Computed values

formula & space group & case & method & remark & result \\
\hline
rhombohedral Ca$_{2}$NBr & R$\bar{3}$m & +1.5% equibiaxial strain in (0001) & DFT (LDA) & - & volume 19.7 Å³ per atom \\
rhombohedral BaSr$_{3}$VO$_{6}$ & R$\bar{3}$c & - & DFT-r2SCAN & - & net magnetic moment 0.09 μB per atom \\
triclinic Na$_{2}$CaZrO$_{4}$ & P1 & - & DFT-PBE & doubtful & mean electron effective mass 1.30 electron masses \\
rhombohedral ReFePt$_{4}$Ga$_{2}$ & R$\bar{3}$m & - & PET-OMat-S (machine-learned potential) & - & volume 15.2 Å³ per atom \\
tetragonal SrRh$_{2}$P$_{2}$ & I4/mmm & - & SevenNet-0 (machine-learned potential) & - & volume 19.1 Å³ per atom \\
cubic Eu$_{3}$Ni$_{4}$In$_{4}$ & I$\bar{4}$3m & - & DFT-PBE & - & density of states within about 0.4 eV of the Fermi level 1.459 states/eV per atom; spin polarisation near the Fermi level 58.39 %; largest spin moment on one atom 6.738 μB \\
L12 NbCo3 & Pm-3m & at 7.5 GPa & DFT-PBEsol & - & elastic constant C44 196.8 GPa; Poisson's ratio (Hill average) 0.275; longitudinal speed of sound in a polycrystal 7.139 km/s; transverse speed of sound in a polycrystal 3.980 km/s; elastic Debye temperature 588.6 K \\
monoclinic LiBi$_{8}$InTe$_{14}$ & P2/m & uniaxial strain ε = -1.5% along [010] & PET-OMat-S+D3(BJ) (machine-learned potential) & - & energy relative to the unstrained cell 0.867 meV/atom; uniaxial stress, positive in tension -0.599 GPa \\
rhombohedral InBGaAl$_{2}$N$_{5}$ & R3m & - & DFT-PBEsol & - & volume 10.7 Å³ per atom \\
cubic LiAg$_{2}$ & Fd$\bar{3}$m & +1% equibiaxial strain in (001) & DFT-PBE & - & density of states within about 0.2 eV of the Fermi level 0.325 states/eV per atom; energy relative to the unstrained cell 0.631 meV/atom; mean in-plane stress, positive in tension 0.589 GPa \\
monoclinic ordered Sn$_{0.75}$Ge$_{0.25}$O & Cm & 8 GPa & GW (G0W0@PBE) & - & calculated smallest direct gap 1.785 eV \\
Ge3Si13 & Pm & - & DFT-PBE & - & mean electron effective mass 0.27 electron masses \\
monoclinic W$_{4}$Hf$_{3}$Si$_{5}$ & Cm & - & PET-MAD-S 1.6 (machine-learned potential) & - & lowest optical phonon at the zone centre (negative if imaginary) 72.08 cm⁻¹ \\
ordered PtS$_{0.5}$Se$_{1.5}$ & - & atomically thin sheet, +2% equibiaxial in-plane strain & DFT-r2SCAN & doubtful & ionization potential 5.88 eV \\
orthorhombic ordered TaAs$_{0.5}$P$_{0.5}$ & Imm2 & -3% biaxial strain in (001), no Poisson relaxation & DFT-r2SCAN & - & density of states within about 0.2 eV of the Fermi level 0.114 states/eV per atom; energy relative to the unstrained cell 50.84 meV/atom; mean in-plane stress, positive in tension -17.47 GPa \\
tetragonal SrHfO$_{3}$ & P4/mbm & - & DFT (LDA) & - & volume 13.1 Å³ per atom \\